## alpha-quartz SiO2 (P3221), Ga on Si's site next to S on O's site, charge +2, C1 symmetry
PBEsol at r2SCAN's lattice results
S-O bond distance at the defect site: 1.608 angstrom

## cubic In2O3, substitutional S on the O site, charge +2, C1 symmetry
HSE06 at r2SCAN's lattice results
S-O bond distance at the defect site: 1.656 angstrom